DFT results

r2SCAN shifted to the HSE06 gap run on Cu1 F6 Hf1 [C2/m] finished: index of refraction at 589 nm for light polarized 63° from the c-axis = 1.42, refractive index at 589 nm in a direction 3° from the b axis = 1.43, n(589 nm) at 21° from the a axis = 1.43
r2SCAN shifted to the HSE06 gap with spin–orbit coupling run on Bi2 K3 Te6 Y1 [C2/m] finished: n (E ∥ a, λ = 589 nm) = 3.40, n (E ∥ b, λ = 589 nm) = 3.47, RI (λ = 589 nm, ⊥ ab plane) = 3.38
r2SCAN+U shifted to the HSE06 gap run on F7 Fe1 Mg1 Na2 [Imma] finished: n (E ∥ a, λ = 589 nm) = 1.43, n (E ∥ b, λ = 589 nm) = 1.43, index of refraction along c at a wavelength of 589 nm = 1.42
r2SCAN+rVV10 shifted to the HSE06 gap run on In4 Sn1 Te7 [Pmn21] finished: n (E ∥ a, λ = 589 nm) = 3.76, n (E ∥ b, λ = 589 nm) = 3.76, index of refraction along c at a wavelength of 589 nm = 3.57
r2SCAN shifted to the HSE06 gap run on LaPu2N4 [Cmc21] finished: n (E ∥ a, λ = 589 nm) = 3.51, n (E ∥ b, λ = 589 nm) = 2.95, index of refraction along c at a wavelength of 589 nm = 3.66
r2SCAN shifted to the HSE06 gap run on H5 Li7 N4 [Pna21] finished: n (E ∥ a, λ = 589 nm) = 1.79, n (E ∥ b, λ = 589 nm) = 1.81, index of refraction along c at a wavelength of 589 nm = 1.78
r2SCAN+rVV10 shifted to the HSE06 gap run on Na3 Nd1 Te6 Tm2 [C2/m] finished: RI (λ = 589 nm, ⊥ ab plane) = 2.73, n (E ∥ b, λ = 589 nm) = 3.05, n (E ∥ a, λ = 589 nm) = 3.06
r2SCAN+rVV10 shifted to the HSE06 gap run on C12H11ClN4O2 [P-1] finished: refractive index at 589 nm in a direction 31° from the b axis = 1.50, index of refraction at 589 nm for light polarized 56° from the c-axis = 1.87, index of refraction at 589 nm for light polarized 39° from the c-axis = 2.21